First-principles data

an isolated Pt adatom on NH-terminated TiN(111) (1 ML NH on the sites of the next N layer) was studied in transition-state theory on rev-vdW-DF2 (remark: the same calculation in r2SCAN+rVV10 missed its lab check on barriers; the adatom is metastable, as it's lower once it enters or rearranges the surface; it has partly or wholly broken a bond of the surface; an idealized termination; the prefactor is assumed, and may be tenfold off; only a scale, as the barrier is under 3 kT), where its adatom hop rate per path along the easy diffusion direction at 400 °C equals 1.1e+12 s⁻¹.
Within r2SCAN-D4/SMD//B3LYP-D4, the aqueous oxidation of the Si-H bond of Si(GeH3)3-H (a cluster model of SiGe) by H2O2 with F⁻ (3 further explicit waters, etchant at 1 mol/L, its parts already together, multistep oxidation) (remark: this method missed its lab check) is found to have a free energy of the pre-reaction complex with respect to the isolated reactants at 25 °C of 24.8 kJ mol⁻¹, a Gibbs free energy of the first transition state (Si-F bond formation) relative to the separated reactants at 25 °C of 60.9 kJ mol⁻¹, a Gibbs free energy of the intermediate (adduct) relative to the separated reactants at 25 °C of 49.8 kJ mol⁻¹, a ΔG(TS2) vs. separated reactants (O–H formation, Si–H and O–O scission, H transfer, 25 °C) of 87.9 kJ mol⁻¹ and a G_rel of the product complex (25 °C, reference: infinitely separated reactants) of -383.3 kJ mol⁻¹.
Within r2SCAN with HSE06 band edges, rhenium on the aluminum site in ordered Ga0.75Al0.25P (#215) (atomically ordered alloy) is found to have a zero-phonon energy for electron capture at a centre of charge +1 of 1.73 eV, a relaxation energy for electron capture in charge state +1 of 0.10 eV and a spectral width of the emission at T = 300 K (e⁻ capture, initial q = +1) of 0.17 eV.
Within r2SCAN ΔSCF on HSE06 geometries, a Si atom (bonded to 1 F at 1.60 Å, 1 O at 1.65 Å and 2 Si at 2.31 to 2.33 Å; bonded to the added F; 0.8 Å into the Si from the interface) at a Si dangling bond (backed by two Si and one O) with added F (charge 0; 0.2 Å into the Si from the interface) in a stack of Al2O3/Si(001) stack (remark: atoms' shifts narrowly missed their lab check; one small model of the interface; the frozen core made Si's shifts 12% too large in test molecules) is found to have a Si 2p BE shift vs. the same atom without the defect of 0.99 eV.
Within TASK, a Ge vacancy near the interface of pseudomorphic Si0.5Ge0.5 on Si(001) (2.1 Å into the Si0.5Ge0.5 from interface 1, at a site bonded to 4 Si) (remark: one site in one model; shallow levels aren't counted; a nearby site is lower; a lower state of another sort isn't counted) is found to have a thermodynamically stable charge state for EF at the Si0.5Ge0.5 valence band maximum of 0.00 e and a most stable defect charge when the Fermi energy is at the bottom of the Si0.5Ge0.5 conduction band of -2 e.
Within HSE06 ΔSCF on r2SCAN+rVV10 geometries, a C atom (in a molecule with no bond to the surface; bonded to 3 H and Si; one of 6 alike) of intact adsorbed SiMe3(NHSiMe3) on amorphous Si3N4 with 4.3 NH2 and 4.3 NH per nm² (coverage 0.86 per nm²) (remark: its lab check passed, but had no case like this; one small patch, and a learned potential made the glass; the surface is metastable, as it has a lower form) is found to have a C 1s core ionization energy (relative to the vacuum level of the surface with no adsorbate, calibrated using one experimental peak) of 288.28 eV.
Within r2SCAN, an In atom (neighbours O at 2.07, 2.12, 2.13, 2.15 and 2.19 Å; nearest metal Ga at 3.05 Å; 4.55 Å from the defect) at an O vacancy (charge +1; the missing O was bonded to 3 Ga; nearest metals Ga at 1.9 Å, Ga at 2.0 Å, Ga at 2.4 Å, Ga at 2.9 Å and In at 3.7 Å) in amorphous In-Ga oxide (In:Ga = 1:5) (remark: not checked against measurements; a learned potential made the glass; this method's Ga and In couplings were 30 to 70% too small in two measured radicals; the isotropic part lacks core polarization; this form is never the stable one in HSE06) is found to have a Fermi contact term for ¹¹⁵In of 54.6 MHz, a principal ¹¹⁵In hyperfine coupling constant of least magnitude of 52.8 MHz, a principal hyperfine parameter Aii of ¹¹⁵In (second largest in magnitude) of 53.0 MHz and a ¹¹⁵In HFCC (largest-magnitude principal component) of 58.1 MHz.
Within r2SCAN molecular dynamics, one impact of a neutral 25 eV Ar atom on Si(100)-(2×1):Cl (one Cl per dimer atom) after exchange of 6.8 Cl per nm² for F (normal incidence aimed 1.31 Å from one Si and 0.63 Å from another, these lying 2.5 Å and 3.8 Å below the top respectively, slab at 0 K) (remark: one trajectory, not a mean) is found to have an Ar projectile depth at deepest penetration (from the topmost host atom, positive downward) of 3.94 angstrom, a minimum projectile–F distance along the trajectory of 2.18 angstrom, a minimum projectile–Si distance along the trajectory of 1.79 angstrom, a peak recoil kinetic energy of any single Si atom in the slab of 3.66 eV and a peak recoil kinetic energy of any single F atom in the slab of 0.49 eV.